Computed values

r²SCAN predicts that Sc_Ti in a sheet of Sn2TiS6 (1 in 4) has a work function of 7.10 eV.

r2SCAN+SOC predicts that a (100) slab of tetragonal ZrS [P4/nmm, no. 129] (8.9 Å film) has a work function of 3.18 eV.

GGA-PBEsol predicts that orthorhombic Ir5Cr [Amm2, no. 38] has a formation energy of -0.10 eV per atom.

SevenNet-l3i5 (machine-learned potential) predicts that Sc6AlGaO2 [Fmmm] has a shear modulus (Hill average) of 26.48 GPa, a Young's modulus (Hill average) of 71.82 GPa, a highest zone-centre vibration of the computed cell of 401.5 cm⁻¹, an energy of mixing from Sc3GaO and Sc3AlO in the Pmmm structure of 2.830 meV/atom, a Poisson's ratio (Hill average) of 0.356 and a longitudinal speed of sound in a polycrystal of 5.551 km/s.

r²SCAN predicts that a (11-20) slab of trigonal Ni2ZrLaGe2 [P-3m1, no. 164] (6.3 Å film) has a density of states within about 0.2 eV of the Fermi level of 0.872 states/eV per atom.

rVV10 gives rhombohedral MoW2Si5C8 [R3m, no. 160] a density of states within about 0.4 eV of the Fermi level of 0.338 states/eV per atom.

r²SCAN gives Li substituting for Si in TiSi2 [P3212] (1 in 18) a substitution energy of 1.66 eV.

r²SCAN predicts that Si_Sn (site 2 of 2) in cubic SnF3 [Fm-3m, no. 225] (1 in 8) (remark: doubtful: it includes the strain energy of another functional's geometry) has a substitution energy of 1.07 eV.

r2SCAN+SOC gives Ge_Sb in tetragonal HfScSb [P4/nmm, no. 129] (1 in 8) a density of states within about 0.4 eV of the Fermi level of 0.729 states/eV per atom.

HISS gives Cl_O (site 5 of 6) in triclinic Cu3K2Se4O12 [P-1, no. 2] (1 in 24) (remark: doubtful) a calculated widest gap near the Fermi level of 1.131 eV.

r²SCAN gives a (010) slab of monoclinic AgPt2Ru3 [Cm, no. 8] (8.1 Å film) a density of states within about 0.2 eV of the Fermi level of 1.277 states/eV per atom.

HSE gives a (100) slab of tetragonal EuFCl [P4/nmm, no. 129] (8.0 Å film) a calculated band gap of 2.42 eV.

r²SCAN predicts that triclinic Sn3HgCd2Ag6S6Se6 [P1, no. 1] has an energy of mixing from Ag2HgSnS2Se2 and Ag2CdSnS2Se2 in the P1 structure of -0.763 meV/atom.

GGA-PBEsol predicts that the (001) surface of IrGe4 [Ccce] (8.5 Å film) has a surface energy of 1.30 J/m².

r2SCAN+D3(BJ) predicts that tetragonal MnAg2I4 [P-42m, no. 111] has a lattice constant a of 6.510 Å and a lattice constant c of 5.968 Å.

GGA-PBEsol gives Co_Ge (site 1 of 2) in trigonal Pt2Ge [P31m, no. 157] (1 in 9) (remark: doubtful) a substitution energy of 1.89 eV.

r²SCAN predicts that a (10-11) slab of rhombohedral Al3Ga2 [R-3m, no. 166] (5.0 Å film) has a mean distance to the nearest neighbour of 2.522 Å, a distance between the film's outermost nuclei of 3.729 Å and a shortest distance between two atoms of 2.488 Å.

GGA-PBEsol predicts that orthorhombic VAl2O5 [Cmcm, no. 63] has a lowest optical phonon at the zone centre (negative if imaginary) of 162.6 cm⁻¹.

r²SCAN gives V_Pt^× (site 5 of 5) in tetragonal Pt14NbTa [P4/mmm, no. 123] (32-atom cell) a density of states within about 0.4 eV of the Fermi level of 0.781 states/eV per atom.

GGA-PBEsol predicts that a (110) slab of monoclinic In4Sr3Ge2 [C2/m, no. 12] (4.3 Å film) has a density of states within about 0.2 eV of the Fermi level of 0.626 states/eV per atom.

PBEsol+DMFT gives tetragonal Pt6VTi [P4/mmm, no. 123] a largest lasting moment of a d shell in the paramagnet of 1.581 μB and a largest instantaneous moment of a d shell of 2.301 μB.

rVV10 predicts that Cr_V in trigonal Pt2VS6 [P-3m1, no. 164] (1 in 4) has a substitution energy of 0.64 eV.

HSE gives Ga_Ti (site 2 of 2) in n = 3 Ruddlesden–Popper Ti3Sr4O10 (16.7% Ga) (remark: doubtful: the k-mesh, or the interpolation on it, may be too coarse) a net spin moment of the cell of 1 μB.

r2SCAN+SOC predicts that a (001) slab of monoclinic In5Ir2 [C2/c, no. 15] (3.8 Å film) has a work function of 4.08 eV.